Crystal; Case; Method; Remark; Result
low-density non-crystalline InGaZnO4 (mass density 5.53 g/cm³); O atom (bonded to 1 In and 2 Ga at 1.83 to 2.15 Å), quenched structure 2, no defects; HSE06 on r²SCAN geometries; "such values missed their lab check; a learned potential made the glass"; ¹⁷O quadrupolar coupling constant C_Q 4.24 MHz
amorphous In-Ga-Zn oxide (In:Ga:Zn = 2:3:1); "O atom (bonded to 3 Ga; 2.75 Å from the defect) at an O vacancy (charge 0; the missing O was bonded to 1 In and 2 Ga; nearest metals In at 1.4 Å, Ga at 2.0 Å, Ga at 2.5 Å, Zn at 3.5 Å and Ga at 3.5 Å)"; r2SCAN; "such values missed their lab check; a learned potential made the glass"; "¹⁷O quadrupolar coupling constant C_Q 5.28 MHz; asymmetry parameter of the nuclear quadrupole interaction 0.36"
In-Ga-Zn oxide (amorphous, 1:3:2 metal atomic ratio); "O atom (bonded to 1 Ga and 3 Zn; to 1 Ga and 2 Zn without the defect; 2.70 Å from the defect) at an O vacancy holding one H (charge +1; as H on metal; the missing O was bonded to 1 In, 1 Ga and 1 Zn; nearest metals Zn at 1.7 Å, Ga at 2.0 Å, In at 2.6 Å, Ga at 3.1 Å and Ga at 3.2 Å)"; HSE06 on r²SCAN geometries; "such values missed their lab check; a learned potential made the glass; the sign means little, as η is near 1"; ¹⁷O quadrupolar coupling constant C_Q 3.54 MHz